Relaxed structures from a DFT study of Sn on Te's site in Bi3SbTe6 (R-3m)

They can include metastable forms and reference structures, such as a clean host or a free molecule. Learned potentials proposed many of the starting structures, and made any amorphous part.

A periodic cell (Bi18Sb6SnTe35), relaxed in HSE06:
60
Lattice="-4.3691 -2.5225 -10.4233 8.7383 5.045 -10.4233 0 -15.1351 0" pbc="T T T"
Te 4.355 -5.094 -20.781
Sb 4.343 -7.553 -18.769
Bi 4.337 -0.048 -18.733
Te 2.231 -6.335 -17.093
Te 4.362 -10.084 -17.021
Te 4.366 -2.554 -17.029
Te 2.236 1.285 -16.94
Sn 4.262 2.457 -14.692
Te -0.002 -12.672 -14.13
Te 2.22 -8.768 -14.147
Te 6.478 -8.82 -14.095
Te 4.356 -5.142 -14.091
Te -0.006 -5.037 -14.144
Te 6.631 -1.275 -14.146
Te 2.14 -1.242 -14.129
Bi 2.3 -11.342 -12.675
Bi 4.443 0.083 -12.673
Bi 6.503 3.744 -12.472
Bi -2.177 -11.354 -12.386
Bi -0.018 -7.555 -12.406
Sb 4.373 -7.584 -12.399
Bi -2.162 -3.794 -12.395
Bi 2.194 -3.789 -12.389
Bi 6.562 -3.82 -12.406
Sb 0.032 0.013 -12.425
Te -2.19 -13.902 -10.389
Te 0.002 -10.102 -10.387
Te 4.356 -10.111 -10.373
Te -2.216 -6.325 -10.389
Te 2.145 -6.305 -10.364
Te 6.529 -6.336 -10.389
Te -0.018 -2.525 -10.39
Te 4.366 -2.522 -10.391
Te 6.534 1.248 -10.372
Te 8.674 4.999 -10.411
Te 2.253 1.294 -10.324
Bi -0.008 -12.657 -8.388
Bi -2.154 -8.878 -8.392
Bi 4.347 -5.007 -8.392
Bi 2.15 -1.257 -8.389
Sb 4.289 2.469 -8.416
Bi 2.208 -8.855 -8.345
Bi 6.504 -8.845 -8.31
Sb 0.004 -5.086 -8.349
Bi -2.239 -1.302 -8.325
Bi 6.549 -1.238 -8.342
Te -2.259 -11.41 -6.677
Te 2.227 -11.418 -6.678
Te 0.004 -7.524 -6.671
Te 2.102 -3.83 -6.679
Te 4.337 0.061 -6.676
Te 4.348 -7.565 -6.608
Te -2.171 -3.81 -6.602
Te -0.032 -0.027 -6.631
Te 0.011 -10.111 -3.72
Te 2.1 -6.281 -3.666
Te -0.02 -2.608 -3.671
Te 2.274 1.304 -3.65
Bi 0.009 -12.601 -1.971
Sb -0.006 -5.045 -1.975

A periodic cell (Bi18Sb6SnTe35, charge +2, net moment 2 μB), relaxed in HSE06:
60
Lattice="-4.3691 -2.5225 -10.4233 8.7383 5.045 -10.4233 0 -15.1351 0" pbc="T T T"
Te 4.391 -5.097 -20.781
Sb 4.353 -7.434 -18.921
Bi 4.33 0.005 -18.816
Te 2.289 -6.299 -17.131
Te 4.384 -10.142 -16.974
Te 4.333 -2.5 -17.018
Te 2.229 1.267 -17.028
Sn 4.519 2.431 -15.254
Te 6.515 -8.807 -14.16
Te -0.02 -5.01 -14.205
Te 0.042 -12.673 -14.102
Te 2.247 -8.821 -14.123
Te 4.359 -5.117 -14.139
Te 2.139 -1.227 -14.135
Te 6.598 -1.221 -14.147
Bi 4.405 0.064 -12.569
Sb -0.012 -15.14 -12.468
Bi -2.232 -11.377 -12.491
Bi 6.485 -11.388 -12.541
Sb 4.434 -7.614 -12.537
Bi -0.045 -7.52 -12.507
Bi 2.172 -3.769 -12.456
Bi -2.156 -3.787 -12.391
Bi 6.543 -3.805 -12.428
Bi 2.054 -11.248 -12.243
Te 0.018 -10.111 -10.468
Te 4.368 -2.434 -10.473
Te -2.178 -13.882 -10.409
Te 4.404 -10.083 -10.381
Te 8.67 -10.125 -10.444
Te -2.168 -6.339 -10.437
Te 6.558 -6.293 -10.411
Te -0.012 -2.538 -10.401
Te 6.575 1.27 -10.41
Te 2.17 -6.306 -10.345
Te 2.231 1.271 -10.32
Sb 0.2 -5.178 -8.555
Sb 4.248 2.444 -8.489
Bi -2.259 -16.429 -8.385
Bi 4.435 -5.012 -8.367
Bi 6.498 -1.212 -8.388
Bi -0.032 -12.655 -8.311
Bi 2.255 -8.885 -8.314
Bi 6.554 -8.816 -8.332
Bi 2.136 -1.301 -8.334
Bi -2.251 -8.75 -8.246
Te -2.272 -11.362 -6.677
Te 2.266 -11.442 -6.662
Te 0.063 -7.507 -6.689
Te 2.144 -3.869 -6.7
Te 4.336 0.073 -6.688
Te 4.382 -7.543 -6.623
Te -2.195 -3.775 -6.587
Te -0.04 -0.028 -6.627
Te -0.014 -10.115 -3.778
Te 2.107 -6.282 -3.742
Te -0.027 -2.58 -3.725
Te 2.268 1.302 -3.684
Sb -0.015 -4.995 -2.076
Bi 0.033 -12.572 -1.98

A periodic cell (Bi18Sb6SnTe35, charge +4), relaxed in DD-RSH-CAM:
60
Lattice="-4.3691 -2.5225 -10.4233 8.7383 5.045 -10.4233 0 -15.1351 0" pbc="T T T"
Sb 4.376 -7.386 -19.014
Bi 4.362 -0.057 -18.83
Te 2.28 -6.316 -17.093
Te 2.205 1.266 -17.094
Te 4.381 -10.134 -17.008
Te 4.353 -2.507 -16.97
Sn 4.351 2.495 -15.49
Te -0.003 -5.027 -14.308
Te 2.229 -8.824 -14.169
Te 6.519 -8.836 -14.168
Te 4.361 -5.111 -14.209
Te 6.581 -1.227 -14.171
Te 0.039 -12.655 -14.14
Te 2.17 -1.206 -14.144
Sb 4.435 -7.592 -12.554
Bi -2.234 -11.36 -12.495
Bi -0.008 -7.522 -12.536
Bi -2.103 -3.804 -12.487
Bi 2.153 -3.823 -12.5
Bi 6.589 -3.816 -12.534
Sb -0.027 -0.015 -12.528
Bi 2.037 -11.247 -12.309
Bi 4.386 -0.179 -12.318
Bi 6.67 3.849 -12.242
Te 0.022 -10.105 -10.476
Te 4.365 -2.494 -10.478
Te 8.701 5.021 -10.48
Te -2.206 -13.882 -10.414
Te -4.346 -10.119 -10.373
Te 4.377 -10.061 -10.372
Te -2.166 -6.335 -10.446
Te 2.176 -6.274 -10.381
Te 6.54 -6.278 -10.445
Te -0.018 -2.54 -10.413
Te 6.581 1.249 -10.373
Te 2.193 1.267 -10.339
Sb 0.162 -5.131 -8.599
Sb 4.202 2.426 -8.553
Bi 6.505 -8.81 -8.396
Bi -0.064 -12.613 -8.314
Bi 2.195 -8.869 -8.285
Bi -2.229 -8.757 -8.255
Bi 4.409 -5.121 -8.262
Bi 2.152 -1.318 -8.313
Bi -2.109 -1.222 -8.291
Bi 6.524 -1.233 -8.283
Te -2.28 -11.368 -6.658
Te 2.225 -11.431 -6.661
Te 0.042 -7.479 -6.668
Te 2.124 -3.863 -6.664
Te 4.322 0.076 -6.661
Te -2.207 -3.766 -6.601
Te 4.373 -7.583 -6.547
Te 0.013 0.006 -6.549
Te 0.019 -10.107 -3.882
Te 2.125 -6.283 -3.784
Te 2.255 1.303 -3.769
Te -0.023 -2.555 -3.743
Bi 0.024 -12.535 -2.062
Sb 0.013 -4.979 -2.13

A periodic cell (Bi18Sb6SnTe35, charge +3, net moment 1 μB), relaxed in DD-RSH-CAM:
60
Lattice="-4.3691 -2.5225 -10.4233 8.7383 5.045 -10.4233 0 -15.1351 0" pbc="T T T"
Te 4.387 -5.087 -20.798
Sb 4.366 -7.447 -18.949
Bi 4.356 -0.063 -18.837
Te 2.281 -6.331 -17.105
Te 2.202 1.249 -17.082
Te 4.376 -10.098 -17.023
Te 4.365 -2.516 -16.993
Sn 4.358 2.451 -15.464
Te 0.01 -5.028 -14.278
Te 2.237 -8.838 -14.159
Te 6.504 -8.843 -14.162
Te 4.362 -5.108 -14.187
Te 2.166 -1.201 -14.159
Te 6.572 -1.206 -14.168
Te 0.043 -12.666 -14.138
Bi -2.227 -11.362 -12.482
Sb 4.423 -7.597 -12.539
Bi -0.002 -7.533 -12.528
Bi -2.11 -3.807 -12.475
Bi 2.18 -3.781 -12.474
Bi 6.564 -3.783 -12.486
Sb -0.023 -0.015 -12.511
Bi 4.387 0.037 -12.493
Bi 2.083 -11.298 -12.318
Bi 6.655 3.82 -12.235
Te 0.048 -10.126 -10.478
Te 4.367 -2.428 -10.476
Te 8.706 5.024 -10.472
Te -2.196 -13.892 -10.418
Te 4.376 -10.072 -10.366
Te -2.171 -6.341 -10.443
Te 2.165 -6.289 -10.373
Te 6.548 -6.285 -10.431
Te -0.019 -2.535 -10.408
Te 6.57 1.235 -10.386
Te 2.183 1.248 -10.342
Sb 0.148 -5.134 -8.562
Sb 4.195 2.419 -8.53
Bi 6.503 -8.792 -8.375
Bi 4.404 -5.034 -8.366
Bi -0.057 -12.625 -8.323
Bi 2.213 -8.853 -8.292
Bi -2.226 -8.784 -8.278
Bi 2.158 -1.328 -8.325
Bi 6.525 -1.253 -8.315
Bi -2.125 -1.226 -8.299
Te -2.273 -11.378 -6.65
Te 2.23 -11.434 -6.66
Te 0.038 -7.482 -6.673
Te 2.123 -3.869 -6.67
Te 4.331 0.062 -6.661
Te 4.375 -7.531 -6.592
Te -2.197 -3.788 -6.618
Te 0.004 -0.003 -6.556
Te 0.001 -10.09 -3.853
Te 2.126 -6.29 -3.771
Te 2.251 1.296 -3.762
Te -0.032 -2.572 -3.722
Bi 0.021 -12.541 -2.065
Sb 0.006 -5.007 -2.094

A periodic cell (Bi18Sb6SnTe35, charge +2), relaxed in DD-RSH-CAM:
60
Lattice="-4.3691 -2.5225 -10.4233 8.7383 5.045 -10.4233 0 -15.1351 0" pbc="T T T"
Te 4.354 -5.065 -20.742
Sb 4.361 -7.393 -18.927
Bi 4.398 -0.077 -18.706
Te 2.265 -6.324 -17.054
Te 2.199 -13.822 -16.99
Te 4.356 -10.098 -17.008
Te 4.413 -2.538 -16.963
Sn 4.262 -12.524 -15.316
Te 0.023 -5.067 -14.217
Te 4.363 -5.102 -14.158
Te 0.024 -12.658 -14.138
Te 2.25 -8.828 -14.145
Te 6.499 -8.844 -14.098
Te 2.18 -1.184 -14.078
Te 6.582 -1.215 -14.114
Bi 2.394 -11.416 -12.7
Bi -2.086 -3.797 -12.459
Bi 6.601 -3.817 -12.502
Sb -0.013 -0.01 -12.453
Bi -2.136 -11.362 -12.41
Bi 0.037 -7.574 -12.393
Sb 4.388 -7.565 -12.442
Bi 2.166 -3.827 -12.429
Bi 6.663 -11.262 -12.184
Bi 4.375 -0.139 -12.226
Te -2.203 -13.886 -10.364
Te 0.051 -10.118 -10.379
Te 4.346 -10.08 -10.382
Te -2.17 -6.301 -10.369
Te 2.188 -6.285 -10.38
Te 6.534 -6.287 -10.416
Te -4.369 -2.54 -10.421
Te -0.007 -2.514 -10.397
Te 4.374 -2.482 -10.421
Te 2.185 -13.842 -10.323
Te 6.573 1.268 -10.307
Sb 4.203 -12.705 -8.486
Bi -2.109 -8.836 -8.404
Bi 6.491 -8.829 -8.385
Sb 0.027 -5.079 -8.417
Bi -0.072 -12.601 -8.291
Bi 2.163 -8.852 -8.306
Bi 2.153 -1.278 -8.302
Bi 4.361 -5.118 -8.236
Bi -2.115 -1.239 -8.243
Bi 6.579 -1.212 -8.239
Te -2.287 -11.367 -6.644
Te 2.209 -11.397 -6.628
Te 0.018 -7.472 -6.648
Te -2.117 -3.815 -6.595
Te 2.128 -3.829 -6.608
Te 4.323 0.093 -6.623
Te 4.376 -7.584 -6.538
Te 0.006 0.004 -6.508
Te 0.045 -10.092 -3.8
Te 2.257 -13.829 -3.717
Te 2.143 -6.282 -3.705
Te -0.013 -2.563 -3.692
Sb 0.015 -4.994 -2.081
Bi 0.013 -12.544 -2.003

A periodic cell (Bi18Sb6SnTe35, charge +1, net moment 1 μB), relaxed in DD-RSH-CAM:
60
Lattice="-4.3691 -2.5225 -10.4233 8.7383 5.045 -10.4233 0 -15.1351 0" pbc="T T T"
Sb 4.346 -7.55 -18.859
Bi 4.347 -0.066 -18.774
Te 4.352 -10.016 -17.07
Te 2.247 -6.333 -17.116
Te 4.391 -2.55 -17.045
Te 2.264 1.283 -16.931
Sn 4.233 2.384 -15.037
Te 0.04 -12.661 -14.183
Te 2.223 -8.79 -14.193
Te 4.362 -5.105 -14.151
Te 0.021 -5.037 -14.242
Te 2.142 -1.27 -14.194
Te 6.621 -1.256 -14.212
Te 6.496 -8.803 -14.133
Bi 4.427 0.131 -12.793
Bi 2.299 -11.346 -12.658
Sb 4.395 -7.57 -12.488
Bi -0.01 -7.542 -12.474
Bi -2.12 -3.818 -12.481
Sb -0.001 -0.013 -12.507
Bi -2.175 -11.336 -12.441
Bi 2.192 -3.768 -12.421
Bi 6.58 -3.777 -12.444
Bi 6.683 -11.275 -12.226
Te 0.072 -10.131 -10.465
Te -2.184 -13.894 -10.438
Te 4.351 -10.106 -10.392
Te -2.199 -6.314 -10.438
Te 6.539 -6.325 -10.416
Te -0.036 -2.523 -10.418
Te 4.364 -2.505 -10.41
Te 6.536 1.249 -10.424
Te 2.228 1.27 -10.362
Te 2.122 -6.307 -10.348
Sb 4.194 2.408 -8.529
Bi -0.03 -12.621 -8.394
Bi -2.161 -8.87 -8.418
Sb 0.048 -5.106 -8.435
Bi 4.36 -4.987 -8.435
Bi 2.151 -1.306 -8.378
Bi 6.548 -1.259 -8.357
Bi -2.147 -16.356 -8.25
Bi 2.212 -8.839 -8.327
Bi 6.485 -8.794 -8.323
Te -2.263 -11.394 -6.685
Te 2.215 -11.436 -6.685
Te 0.006 -7.515 -6.681
Te 2.104 -3.839 -6.678
Te 4.33 0.034 -6.689
Te 0.001 -15.127 -6.565
Te 4.358 -7.545 -6.592
Te -2.227 -3.764 -6.575
Te 0.017 -10.066 -3.819
Te 2.265 1.303 -3.754
Te 2.129 -6.278 -3.749
Te -0.036 -2.57 -3.724
Bi 0.028 -12.521 -2.062
Sb 0.006 -5.029 -2.05
Te -0.018 -15.135 -0.042
Te 0 -7.576 -0.005

A periodic cell (Bi18Sb6SnTe35), relaxed in DD-RSH-CAM:
60
Lattice="-4.3691 -2.5225 -10.4233 8.7383 5.045 -10.4233 0 -15.1351 0" pbc="T T T"
Te 4.333 -5.06 -20.796
Sb 4.33 -7.569 -18.793
Bi 4.346 -0.081 -18.705
Te 2.221 -6.348 -17.076
Te 4.356 -10.037 -17.035
Te 4.371 -2.555 -16.988
Te 2.281 1.305 -16.843
Sn 4.244 2.439 -14.926
Te -0.018 -12.673 -14.153
Te 2.219 -8.8 -14.167
Te 0.022 -5.064 -14.196
Te 2.127 -1.256 -14.156
Te 6.602 -1.257 -14.166
Te 6.492 -8.834 -14.095
Te 4.353 -5.123 -14.116
Bi 2.341 -11.403 -12.725
Bi 4.407 0.145 -12.721
Sb -0.019 -0.017 -12.463
Bi -2.168 -11.355 -12.389
Bi 0.006 -7.561 -12.415
Sb 4.368 -7.58 -12.419
Bi -2.119 -3.832 -12.442
Bi 2.198 -3.778 -12.391
Bi 6.567 -3.79 -12.412
Bi 6.686 3.85 -12.194
Te -2.199 -13.911 -10.388
Te 0.012 -10.123 -10.369
Te 4.345 -10.136 -10.374
Te -2.224 -6.319 -10.388
Te 2.162 -6.344 -10.376
Te 6.533 -6.348 -10.387
Te -0.035 -2.529 -10.39
Te 4.354 -2.504 -10.371
Te 6.51 1.25 -10.373
Te 8.729 5.031 -10.422
Te 2.205 1.268 -10.318
Sb 4.189 2.414 -8.483
Bi -0.039 -12.627 -8.355
Bi -2.158 -8.899 -8.405
Sb -0.013 -5.089 -8.376
Bi 4.33 -4.997 -8.412
Bi 2.16 -1.295 -8.357
Bi 2.192 -8.837 -8.316
Bi 6.48 -8.821 -8.281
Bi 6.555 -1.261 -8.315
Bi -2.132 -1.239 -8.236
Te -0.011 -7.524 -6.652
Te -2.279 -11.409 -6.644
Te 2.196 -11.421 -6.647
Te 4.351 -7.554 -6.566
Te -2.136 -3.837 -6.617
Te 2.093 -3.848 -6.649
Te 4.32 0.036 -6.646
Te 0.001 -0.009 -6.526
Te 0.004 -10.075 -3.77
Te 2.114 -6.295 -3.687
Te -0.032 -2.592 -3.67
Te 2.247 1.29 -3.715
Bi 0.004 -12.544 -2.019
Sb -0.007 -5.053 -1.99

A periodic cell (Bi18Sb6SnTe35, charge -2), relaxed in DD-RSH-CAM:
60
Lattice="-4.3691 -2.5225 -10.4233 8.7383 5.045 -10.4233 0 -15.1351 0" pbc="T T T"
Te 4.358 -5.053 -20.825
Te 4.355 2.512 -20.808
Sb 4.344 -7.571 -18.755
Bi 4.34 -0.035 -18.795
Te 2.235 -6.323 -17.096
Te 4.362 -10.046 -17.03
Te 4.365 -2.532 -17.041
Te 2.163 1.248 -17.032
Sn 4.373 2.523 -14.7
Te -0.006 -12.69 -14.176
Te 2.249 -8.783 -14.18
Te 6.483 -8.784 -14.171
Te 0.001 -5.039 -14.19
Te 2.117 -1.23 -14.176
Te 6.626 -1.231 -14.179
Te 4.361 -5.11 -14.135
Bi 2.362 -11.411 -12.701
Bi 4.407 0.182 -12.701
Bi 6.411 3.699 -12.706
Bi -2.151 -11.36 -12.436
Bi 0.018 -7.558 -12.436
Sb 4.377 -7.571 -12.409
Bi -2.184 -3.775 -12.43
Bi 2.196 -3.752 -12.436
Bi 6.572 -3.776 -12.433
Sb 0.045 0.025 -12.39
Te -2.182 -13.89 -10.406
Te 0.002 -10.099 -10.399
Te 4.376 -10.107 -10.409
Te -2.189 -6.306 -10.404
Te 2.173 -6.314 -10.403
Te 6.553 -6.314 -10.404
Te -0.011 -2.514 -10.405
Te 4.364 -2.518 -10.399
Te 2.202 1.27 -10.399
Te 6.544 1.273 -10.409
Bi 0.011 -12.665 -8.401
Bi -2.143 -8.874 -8.419
Bi 2.228 -8.85 -8.405
Bi 6.51 -8.84 -8.372
Bi 4.351 -4.988 -8.42
Bi -2.263 -1.308 -8.389
Bi 2.145 -1.228 -8.399
Bi 6.559 -1.215 -8.404
Sb 4.361 2.516 -8.376
Sb -0.015 -5.067 -8.333
Te -2.237 -11.38 -6.667
Te 2.242 -11.399 -6.674
Te 0.012 -7.517 -6.673
Te 2.134 -3.817 -6.667
Te 4.359 0.072 -6.672
Te 4.36 -7.569 -6.619
Te -2.148 -3.814 -6.606
Te -0.02 -0.012 -6.616
Te 0.007 -10.095 -3.768
Te 2.125 -6.283 -3.712
Te 0.006 -2.609 -3.748
Te 2.242 1.292 -3.701
Bi 0.009 -12.62 -2.008
Sb 0.002 -5.038 -1.986

A periodic cell (Bi18Sb6SnTe35), relaxed in DD-RSH-CAM:
60
Lattice="-4.3691 -2.5225 -10.4233 8.7383 5.045 -10.4233 0 -15.1351 0" pbc="T T T"
Te 4.355 -5.092 -20.782
Sb 4.344 -7.554 -18.766
Bi 4.339 -0.05 -18.727
Te 2.229 -6.334 -17.066
Te 4.364 -10.084 -16.993
Te 4.37 -2.554 -16.996
Te 2.238 1.285 -16.914
Sn 4.275 2.465 -14.718
Te -0.007 -12.669 -14.155
Te 2.215 -8.771 -14.172
Te -0.008 -5.036 -14.18
Te 6.625 -1.276 -14.171
Te 2.14 -1.247 -14.154
Te 6.481 -8.823 -14.121
Te 4.357 -5.139 -14.119
Bi 2.303 -11.349 -12.68
Bi 4.437 0.09 -12.678
Bi 6.497 3.741 -12.483
Bi -2.182 -11.355 -12.395
Bi -0.018 -7.552 -12.416
Sb 4.37 -7.585 -12.404
Bi -2.161 -3.793 -12.405
Bi 2.191 -3.792 -12.398
Bi 6.565 -3.821 -12.416
Sb 0.031 0.012 -12.428
Te -2.189 -13.902 -10.389
Te 0.008 -10.105 -10.39
Te 4.356 -10.111 -10.372
Te -2.217 -6.326 -10.389
Te 2.147 -6.307 -10.364
Te 6.529 -6.336 -10.389
Te -0.019 -2.524 -10.39
Te 4.367 -2.516 -10.394
Te 6.534 1.247 -10.371
Te 8.674 4.999 -10.412
Te 2.247 1.291 -10.326
Bi -0.008 -12.659 -8.379
Bi -2.156 -8.879 -8.383
Bi 4.346 -5.007 -8.383
Bi 2.149 -1.256 -8.38
Sb 4.293 2.471 -8.412
Bi 2.209 -8.853 -8.334
Bi 6.504 -8.842 -8.304
Sb 0.004 -5.085 -8.347
Bi -2.236 -1.301 -8.318
Bi 6.552 -1.238 -8.332
Te 2.227 -11.417 -6.652
Te 2.103 -3.826 -6.651
Te -2.255 -11.412 -6.648
Te 4.349 -7.561 -6.575
Te 0.004 -7.526 -6.643
Te -2.171 -3.808 -6.574
Te -0.031 -0.027 -6.597
Te 4.338 0.061 -6.649
Te 0.012 -10.114 -3.757
Te 2.103 -6.281 -3.693
Te -0.022 -2.604 -3.697
Te 2.268 1.302 -3.678
Bi 0.009 -12.601 -1.981
Sb -0.008 -5.047 -1.98

A periodic cell (Bi18Sb6SnTe35, charge +2, net moment 2 μB), relaxed in DD-RSH-CAM with forces of up to 0.11 eV/Å left:
60
Lattice="-4.3691 -2.5225 -10.4233 8.7383 5.045 -10.4233 0 -15.1351 0" pbc="T T T"
Te 4.379 -5.085 -20.788
Sb 4.36 -7.434 -18.909
Bi 4.351 -0.017 -18.798
Te 2.274 -6.305 -17.106
Te 4.373 -10.104 -16.994
Te 4.373 -2.518 -17.013
Te 2.225 1.277 -17.026
Sn 4.546 2.582 -15.233
Te 6.505 -8.811 -14.175
Te 4.354 -5.11 -14.172
Te -0.02 -5.036 -14.244
Te 0.035 -12.676 -14.137
Te 2.241 -8.849 -14.146
Te 2.146 -1.207 -14.142
Te 6.565 -1.203 -14.15
Bi 6.489 -11.387 -12.553
Bi -2.215 -11.373 -12.48
Sb 4.406 -7.599 -12.502
Bi -0.009 -7.547 -12.488
Bi 2.159 -3.792 -12.476
Bi 6.563 -3.797 -12.478
Sb -0.005 -0.005 -12.457
Bi 2.137 -11.343 -12.359
Bi -2.151 -3.783 -12.43
Bi 4.355 0.003 -12.42
Te 0.06 -10.143 -10.48
Te 4.357 -2.437 -10.481
Te 8.671 5.006 -10.457
Te -2.195 -13.881 -10.399
Te 4.392 -10.078 -10.396
Te -2.165 -6.337 -10.421
Te 2.156 -6.286 -10.363
Te 6.54 -6.279 -10.418
Te -0.014 -2.531 -10.396
Te 6.576 1.269 -10.4
Te 2.203 1.265 -10.319
Sb 0.128 -5.128 -8.496
Bi -2.234 -16.423 -8.384
Bi 6.535 -8.831 -8.364
Sb 4.291 2.474 -8.448
Bi -0.044 -12.651 -8.312
Bi 2.233 -8.875 -8.339
Bi -2.199 -8.788 -8.31
Bi 4.402 -5.059 -8.329
Bi 2.136 -1.29 -8.314
Bi 6.531 -1.207 -8.348
Te 2.249 -11.423 -6.653
Te 0.05 -7.499 -6.681
Te 4.345 0.085 -6.656
Te -2.267 -11.364 -6.645
Te 4.378 -7.555 -6.594
Te 2.134 -3.853 -6.647
Te -2.185 -3.782 -6.583
Te -0.043 -0.029 -6.59
Te -0.003 -10.115 -3.82
Te 2.121 -6.291 -3.75
Te -0.019 -2.577 -3.755
Te 2.249 1.299 -3.713
Sb -0.012 -5.003 -2.078
Bi 0.023 -12.582 -2.005

A periodic cell (Bi18Sb6SnTe35, charge +2), relaxed in DD-RSH-CAM:
60
Lattice="-4.3691 -2.5225 -10.4233 8.7383 5.045 -10.4233 0 -15.1351 0" pbc="T T T"
Sb 4.381 -7.398 -18.945
Bi 4.366 0.001 -18.796
Te 2.288 -6.305 -17.095
Te 2.145 1.237 -17.09
Te 4.397 -10.075 -17.012
Te 4.368 -2.505 -16.983
Sn 4.436 2.559 -15.432
Te 6.478 -8.875 -14.162
Te 4.362 -5.123 -14.189
Te -0.034 -5.016 -14.24
Te 0.06 -12.667 -14.122
Te 2.248 -8.826 -14.148
Te 2.169 -1.181 -14.124
Te 6.59 -1.209 -14.145
Bi -2.205 -11.367 -12.495
Sb 4.425 -7.607 -12.524
Bi -0.023 -7.533 -12.498
Bi 2.164 -3.792 -12.499
Bi 6.571 -3.823 -12.491
Bi 6.359 3.659 -12.511
Bi -2.181 -3.767 -12.425
Sb 0.017 0.011 -12.449
Bi 2.139 -11.268 -12.29
Bi 4.426 -0.069 -12.304
Te 0.052 -10.114 -10.465
Te 4.374 -2.459 -10.467
Te -2.18 -13.873 -10.402
Te -4.344 -10.121 -10.365
Te 4.393 -10.058 -10.376
Te -2.172 -6.33 -10.433
Te 2.174 -6.271 -10.369
Te 6.546 -6.285 -10.432
Te 0.006 -2.522 -10.4
Te 2.165 1.25 -10.354
Te 6.597 1.26 -10.377
Te 8.686 5.013 -10.409
Sb 0.158 -5.125 -8.53
Bi -2.253 -1.303 -8.452
Sb 4.264 2.463 -8.463
Bi 6.55 -8.833 -8.369
Bi -0.041 -12.657 -8.311
Bi 2.223 -8.879 -8.307
Bi -2.211 -8.761 -8.277
Bi 4.42 -5.097 -8.293
Bi 2.128 -1.274 -8.31
Bi 6.528 -1.209 -8.306
Te -2.271 -11.361 -6.657
Te 0.055 -7.481 -6.672
Te 2.135 -3.857 -6.667
Te 2.276 -11.42 -6.642
Te 4.385 -7.572 -6.565
Te -2.156 -3.769 -6.589
Te -0.037 -0.022 -6.601
Te 4.356 0.112 -6.64
Te 0.007 -10.135 -3.814
Te 2.116 -6.279 -3.766
Te -0.072 -2.575 -3.733
Te 2.254 1.299 -3.715
Sb 0.002 -4.987 -2.092
Bi 0.019 -12.622 -2.007

A periodic cell (Bi18Sb6SnTe35, charge -1, net moment 1 μB), relaxed in DD-RSH-CAM:
60
Lattice="-4.3691 -2.5225 -10.4233 8.7383 5.045 -10.4233 0 -15.1351 0" pbc="T T T"
Te 4.363 -5.067 -20.831
Te 4.359 2.515 -20.817
Bi 4.349 -0.029 -18.812
Sb 4.355 -7.551 -18.743
Te 2.239 -6.318 -17.098
Te 4.364 -2.532 -17.058
Te 4.362 -10.064 -17.023
Te 2.199 1.269 -17.028
Sn 4.345 -12.622 -14.642
Te -0.014 -12.682 -14.202
Te 2.24 -8.762 -14.204
Te 6.497 -8.774 -14.184
Te 4.363 -5.123 -14.151
Te -0.003 -5.029 -14.208
Te 2.12 -1.237 -14.208
Te 6.64 -1.243 -14.203
Bi 2.291 -11.369 -12.735
Bi 6.44 -11.415 -12.747
Bi 4.401 0.105 -12.734
Bi 0.003 -7.551 -12.454
Bi 2.198 -3.764 -12.45
Sb 0.044 -15.103 -12.415
Bi -2.165 -11.349 -12.442
Sb 4.386 -7.564 -12.407
Bi -2.167 -3.77 -12.439
Bi 6.565 -3.785 -12.448
Te -2.168 -13.885 -10.427
Te 2.235 -13.841 -10.385
Te -0.004 -10.093 -10.424
Te 4.379 -10.098 -10.421
Te -2.183 -6.313 -10.422
Te 2.162 -6.299 -10.406
Te 6.546 -6.305 -10.423
Te -0.003 -2.508 -10.414
Te 4.364 -2.518 -10.421
Te 6.548 1.279 -10.418
Bi 0.016 -12.661 -8.416
Bi -2.135 -8.858 -8.417
Bi 2.228 -8.857 -8.411
Bi 6.514 -8.835 -8.392
Bi 4.359 -4.983 -8.41
Bi -2.265 -1.309 -8.383
Bi 2.145 -1.223 -8.415
Bi 6.558 -1.195 -8.42
Sb 4.371 2.521 -8.394
Sb 0.003 -5.061 -8.338
Te -2.238 -11.381 -6.672
Te 2.254 -11.405 -6.692
Te 0.021 -7.511 -6.676
Te 2.127 -3.812 -6.668
Te 4.356 0.088 -6.694
Te -0.01 -15.139 -6.632
Te 4.355 -7.566 -6.633
Te -2.158 -3.799 -6.606
Te 0.009 -10.098 -3.782
Te 0.02 -2.596 -3.763
Te 2.113 -6.273 -3.729
Te 2.273 1.312 -3.707
Bi 0.02 -12.605 -2.017
Sb 0.011 -5.037 -1.991
